Simulation summary

## V₄Pt (#12)
r2SCAN results
average of the 14 shortest interatomic distances from the Pt site: 2.796 angstrom